{"formula": "magnesium monoxide (MgO)", "sg": "Fm-3m", "case": "B_{Mg}–B_{Mg} center, charge +2, Ci symmetry, local vibrational mode: the 3rd highest of 8, shared by the defect's B and B", "xc": "r²SCAN", "share of the mode's kinetic energy (on the other of the defect's two B)": 0.38, "share of the mode's kinetic energy (on one of the defect's two B)": 0.36, "share of the mode's kinetic energy (on an O 1.41 Å from the defect's B, the higher in share of 2 such)": 0.06, "share of the mode's kinetic energy (on an O 1.41 Å from the defect's B, the lower in share of 2 such)": 0.06, "share of the mode's kinetic energy (on an O 1.42 Å from the defect's B, the higher in share of 2 such)": 0.05, "share of the mode's kinetic energy (on an O 1.42 Å from the defect's B, the lower in share of 2 such)": 0.05}
{"formula": "layered hexagonal (held flat) AlN with Ca on 8.33% of the cation sites and Hf on 8.33% of the cation sites", "case": "clamped to the wurtzite phase's (0001) plane at 0% biaxial strain, one quasi-random Al40Ca4Hf4N48 cell", "xc": "DFT-LDA", "remark": "not checked against measurements", "lattice constant a [Å]": 3.185, "lattice constant c [Å]": 4.474}
{"formula": "monoclinic hafnium(IV) oxide", "sg": "P2_1/c", "case": "Sr_{Hf}–Li_{i} center, net spin 1 μB at charge +2 and 0 μB at charge +1", "xc": "HSE", "mass-weighted displacement ΔQ between the charge states (+2/+1) [amu^½ Å]": 3.34, "largest displacement of an atom between the charge states (+2/+1) [Å]": 0.30}
{"formula": "Ti at the Σ9 symmetric tilt GB in fcc Rh with boundary plane (114) and tilt axis [1-10]", "case": "substituting for Rh, 0.82 solute atoms per nm²", "xc": "r2SCAN + Landauer transport", "remark": "this method missed its lab check on pure metals' clean boundaries; may not be converged", "specific resistance added to the clean boundary's [fΩ m²]": 0.041, "specific resistance [fΩ m²]": 0.450, "mean electron reflection probability [%]": 51.7, "Landauer conductance per area [×10¹⁵ S/m²]": 1.147}
{"formula": "otherwise H-saturated Si(110) surface", "case": "band of the antisymmetric Si-Cl stretch of Cl bonded to Si (one mode per cell) at the reacting site after the step SiHCl3(g) → SiHCl2* + Cl* (at two bonded surface atoms (bare Ge and bare Ge)), 1.3 nm² cell", "xc": "rev-vdW-DF2", "remark": "the product may have lower forms", "mean length of the stretching bonds [Å]": 2.068}
{"formula": "CH3CH2CH3* → CH3CHCH3* + H* on the Al-terminated NiAl(100) surface", "xc": "rev-vdW-DF2", "C-H distance in the transition state (breaking bond) [Å]": 1.53, "magnitude of the transition state's imaginary frequency (rigid slab) [cm-1]": 1229, "net Bader charge on the adsorbate in the transition state [e]": -0.81, "zero-point correction to the forward barrier [eV]": -0.18}
{"formula": "gas-phase ligand-exchange reaction TiH3Cl + SiH4 → TiH4 + SiH3Cl", "xc": "CCSD(T)//ωB97X-D3(BJ)", "remark": "not checked against measurements", "reaction enthalpy at 298 K [kJ/mol]": 137.5}
{"formula": "pristine Ir(111) slab", "case": "band of the in-plane vibration of H bonded to three Ir (the highest in wavenumber of 3 such; 2 modes per cell) at the reacting site after the step SiH3* → SiH2* + H* (earlier: SiH4 dissociates at its bond to H), 1.0 nm² cell", "xc": "r2SCAN+rVV10", "remark": "such values missed their lab check in r2SCAN+rVV10; one H had left the Si atom beforehand, which the equation doesn't show; the product may have lower forms", "harmonic wavenumber (intensity-weighted mean) [cm-1]": 634, "harmonic wavenumber with D in place of H [cm-1]": 449}
{"formula": "hexagonal gallium mononitride", "case": "Al_{Ga}–Sn_{Ga} center, charge +1, atom: N with 1 Al at 1.91 Å, 2 Ga at 1.98 Å and 1 Sn at 2.05 Å, 1.9 Å from the defect", "xc": "r2SCAN ΔSCF", "remark": "such values missed their lab check", "core-level N 1s binding-energy shift (relative to the perfect crystal) [eV]": 0.68, "initial-state part of the N 1s shift (relative to the perfect crystal) [eV]": 0.64, "final-state (screening) part of the N 1s shift (relative to the perfect crystal) [eV]": 0.04}
{"formula": "a-InGaZnO (In:Ga:Zn = 2:1:1)", "case": "In atom (bonded to 7 O; 3.69 Å from the defect) at an O vacancy (charge 0; the missing O was bonded to 1 In and 2 Ga; nearest metals Ga at 1.1 Å, Ga at 1.7 Å, In at 2.6 Å, In at 3.0 Å and Zn at 3.3 Å)", "xc": "r²SCAN", "remark": "not checked against measurements; a learned potential made the glass; with the core hole its sign may differ", "initial-state In 1s binding-energy shift (relative to its element's mean in the defect-free film) [eV]": 0.13, "initial-state In 1s binding-energy shift (relative to the same atom without the defect) [eV]": -0.01}
{"formula": "rhodium aluminide (RhAl)", "sg": "Pm-3m", "case": "vacancy-mediated Mg diffusion, on Al's site, paired with a vacancy of Al", "xc": "PBEsol on r2SCAN geometries", "remark": "the same calculation in r2SCAN missed its lab check", "activation energy of diffusion at a fixed vacancy concentration [eV]": 2.21}
{"formula": "Hf0.5Zr0.5O2/SiO2 on Si(001)", "case": "O atom (bonded to 2 Si at 1.64 to 1.67 Å with an angle of 141°; 3.4 Å from the defect's centre; 1.0 Å into the amorphous SiO2 from the Si/SiO2 interface at the channel's upper face) at a Si dangling bond (backed by three Si) (charge 0; spin moment 1 μB; 0.6 Å into the Si from the Si/SiO2 interface at the channel's upper face) in a stack", "xc": "HSE06 ΔSCF", "remark": "atoms' shifts narrowly missed their lab check; one small model of the interface; the mean of any spin-split line", "core-level O 1s binding-energy shift (relative to the same atom without the defect) [eV]": -0.01}
{"formula": "loss of one Cl atom from adsorbed MoOCl4 to the Mo(321) surface, leaving MoOCl3* and Cl*, at an aluminum precoverage of 5.4 atoms per nm²", "case": "1.11 nm² cell", "xc": "harmonic transition-state theory on RPBE//rev-vdW-DF2", "remark": "may be too fast, as any rise to the separated fragments isn't counted", "log10 of the reaction probability per collision from the gas (300 °C)": 0.0}
{"formula": "alpha-aluminum(III) oxide", "case": "Se_{O}, charge +1, spin 1/2, about C2 symmetry, nucleus: O with 4 Al at 1.89 to 2.05 Å, 2.72 Å from the atom with the most spin, mean of 2 alike", "xc": "DD-PBE0 on HSE06 geometries", "remark": "this charge is never the stable one", "isotropic ¹⁷O hyperfine coupling a [MHz]": -35.6, "axial ¹⁷O hyperfine coupling b (A∥ = a + 2b) [MHz]": -12.8, "quadrupole coupling eQVzz/h of ¹⁷O [MHz]": 2.07, "net spin on the atom (in its Voronoi cell) [electrons]": 0.081}
{"formula": "the reaction SiH4* → SiH3* + H* on Si-terminated NiSi2(111) precovered with 13.0 Ni per nm²", "case": "1.15 nm² cell", "xc": "rev-vdW-DF2", "remark": "this method missed its lab check on clean surfaces' barriers", "activation barrier from the adsorbed reactant [eV]": 0.09, "reverse activation barrier from the separately adsorbed products [eV]": 0.55, "energy of the transition state relative to the gas-phase reactant [eV]": -1.44}
{"formula": "amorphous In-Ga-Zn oxide (In:Ga:Zn = 3:1:1)", "case": "O atom (bonded to 3 In at 2.01 to 2.19 Å), defect-free, quenched sample 8", "xc": "LAK on r2SCAN geometries", "remark": "such values missed their lab check; a learned potential made the glass", "quadrupole coupling C_Q of ¹⁷O [MHz]": 5.74}